DFT results

Calculations on tricarbonyl(cycloheptatriene)molybdenum adsorbed on a full inhibitor layer of acetylacetone (enol) (bound by Hacac + OH* → C5H7O2* + H2O; 3.6 per nm²) on non-crystalline Al2O3 with 7.2 surface OH groups per square nanometer (at a gas pressure of 10 Pa, in a 1.11 nm² simulation cell) with transition-state theory on ωB97M-V//r²SCAN+rVV10 (remark: not checked against measurements; one patch of a glass that a learned potential made; the slab has a lower form; with estimated vibrations) yield a log₁₀ of the equilibrium fractional surface coverage of the undissociated molecule at 250 °C, reactions excluded of -7.4.
Calculations on N2H4* → 2 NH2* on O-precovered Mo(110) (10.7 O/nm²) (cell cross-section 1.12 nm^2) with rev-vdW-DF2 (remark: not checked against measurements; the layer has a lower arrangement that the search missed) yield a reaction energy for separately adsorbed reactants and products of -2.33 eV.
Calculations on a free-standing 1.77 nm thick (10-10) film of WC in P-6m2 (14 atomic layers, unlike faces with the top one C-terminated, 300 K, current along [1-210]) with RPBE on rescaled r²SCAN geometries (remark: not checked against measurements; functionals differ widely on its moments) yield a width-normalised Sharvin conductance GSh/W of 13.1 G₀/nm, a conductance per unit cross-section in the ballistic limit of 0.571 ×10¹⁵ S/m², a ballistic G/A as a fraction of the bulk value of 2.08, a σ/σ_bulk in the constant relaxation time approximation with τ = τ_bulk of 2.16 and a fraction of the ballistic conductance carried by the more conductive spin channel of 51 %.
Calculations on the gas-phase ion-pair formation e⁻ + SiOF2 → SiOF⁺ + F⁻ + e⁻ with B2GP-PLYP-D3(BJ)//ωB97X-D3(BJ) (remark: not checked against measurements) yield a thermodynamic energy threshold E_thr at 0 K of 12.80 eV.
Calculations on Si (Fd-3m) with Sb on 0.781% of the Si sites (3.9×10²⁰ cm⁻³) (periodic array of neutral dopants, at the undoped r2SCAN lattice, no spin-orbit coupling) with LAK on r²SCAN geometries (remark: not checked against measurements) yield a scattering potential of the dopant for conduction electrons (product of cell volume and r.m.s. matrix element, wave vector change 0.58 Å⁻¹, 0.04 eV from the band edge) of 8 eV Å³.
With ωB97M-V//ωB97X-D3(BJ), we obtain for the gas-phase dissociation AlH3(py)⁺ → AlH3 + pyridine⁺ (py: pyridine) (remark: not checked against measurements) a fragmentation energy at 0 K of 2.02 eV.
Calculations on the reaction ZnEt* → Zn* + Et* (further dissociation; following ZnEt2 → ZnEt* + Et*; the grafted Zn is bonded to three Ru of the surface) on bare Ru(0001) facet (periodic surface cell, 1.01 nm²) with r²SCAN+rVV10 yield a net Bader charge of the reacting Ru atom at the saddle point of 0.00 e, a net Bader charge of the reacting Zn atom at the saddle point of 0.42 e and a net Bader charge of the reacting C atom at the saddle point of -0.33 e.
Calculations on AsH3 adsorbed on α-cristobalite SiO2(101) with a mixed termination of 2.4 trimethylsiloxy and 2.4 OH nm⁻² (intact molecule, surface coverage 0.61 nm^-2) with rev-vdW-DF2//r²SCAN+rVV10 (remark: not checked against measurements; one of several forms of this termination) yield an adsorbate binding energy Eb (more negative = stronger binding) of -0.28 eV.
With r²SCAN+rVV10//rev-vdW-DF2, we obtain for the reaction Al(Me-amd)Cl* → Al(Me-amd)* + Cl* on Al-terminated θ-CuAl2(001) (Me-amd: N,N'-dimethylacetamidinate) (remark: the same calculation in rev-vdW-DF2 missed its lab check) an ETS − EIS, with the adsorbed reactant as initial state of 0.79 eV.
With HSE06 on r²SCAN geometries, we obtain for an O atom (bonded to 1 In, 1 Ga and 1 Zn; 3.69 Å from the defect) at interstitial H (charge +1; as a hydroxyl; nearest metals Zn at 2.3 Å, Zn at 2.4 Å, Zn at 2.5 Å, In at 2.5 Å and In at 2.7 Å) in amorphous InGaZnO4 (remark: such values missed their lab check; a learned potential made the glass) a ¹⁷O quadrupolar coupling constant C_Q of 4.74 MHz.
With r2SCAN, we obtain for an O atom (bonded to 2 In and 1 Ga; 3.15 Å from the defect) at an O vacancy (charge +2; the missing O was bonded to 2 In, 1 Ga and 1 Zn; nearest metals Zn at 2.0 Å, Ga at 2.4 Å, In at 2.4 Å, In at 2.4 Å and Zn at 3.2 Å) in amorphous mixed oxide of indium, gallium and zinc in the atomic proportions 2:1:2 (remark: not checked against measurements; a learned potential made the glass; includes a lasting rearrangement of the glass; without the cell's charged background, about 0.2 eV higher per unit of positive charge; with the core hole its sign may differ) an O 1s BE shift (initial state only) vs. mean O BE of the defect-free film of -0.16 eV and an O 1s binding energy shift in the initial-state approximation, relative to the same atom without the defect of 0.30 eV.
Calculations on silicon incorporated on the oxygen sublattice in HfZrO4 in P2_1 (chemically ordered alloy, host site 2a with 2 Zr/1 Hf/1 O coordination, d_avg = 2.21 Å) with r²SCAN with HSE06 band edges (remark: such peaks were too low in GaN) yield a free-to-bound emission peak (radiative hole capture, initial q = +2) of 1.91 eV.
With PBE0-D3(BJ)//ωB97X-D3(BJ), we obtain for the gas-phase bond fission of CrOBr3 yielding CrOBr2 + Br (remark: not checked against measurements) an energy required to break the bond at T = 0 K of 1.63 eV.
Calculations on the reaction N-TaCl4* + NH3 → N-TaCl3(NH2)* + HCl (co-reactant's ligand exchange; following N-H* + TaCl5 → N-TaCl4* + HCl; the grafted Ta is bonded to one N of the surface; one surface proton has also moved) on β-Si3N4(0001) with 6.0 surface NH2 and 6.0 surface NH species per square nanometre (periodic surface cell, 1.50 nm²) with transition-state theory on rev-vdW-DF2//r²SCAN+rVV10 (remark: r2SCAN+rVV10 missed its lab check on barriers; the products lie above the transition state; the saddle may be that of another motion) yield a log10 of the rate constant in s⁻¹ from the adsorbed state at 300 °C of 2.5 and a log10 of the rate constant in s⁻¹ from the adsorbed state at 400 °C of 3.8.
Calculations on *BH2 → *BH + *H over Ir(211) with harmonic transition-state theory on rev-vdW-DF2 (remark: this method missed its lab check on barriers) yield a log10(k1/s⁻¹), forward step, T = 200 °C of 13.0, a log10(k1/s⁻¹), forward step, T = 300 °C of 13.1, a log10(k1/s⁻¹), forward step, T = 400 °C of 13.1 and a log10 of the reverse reaction rate per site in s⁻¹ at unit coverages and 300 °C of 5.2.
Calculations on a Cl atom (bonded to 3 Co of the surface) of reacted HCl (split into Cl (on Co) and H (on Co)) on bare Co(0001) (coverage 1.19 per nm²) with r²SCAN+rVV10 (remark: other products may be lower) yield a minimum Cl–Co bond distance to the substrate of 2.32 Å, a longest adsorbate–surface Cl–Co bond of 2.34 Å and a z − z(top heavy atom of the adsorbate-free surface) of 1.9 Å.